zincblende gallium arsenide, S–Ga complex (S_As–Ga_As), Cs geometry, charge q = +1
functional: HSE06 at r2SCAN's lattice
remark: the ground state's spin is unsure
mean distance from S to 4 Ga neighbours (for the defect's S, 64-site cell, one k-point): 2.468 Å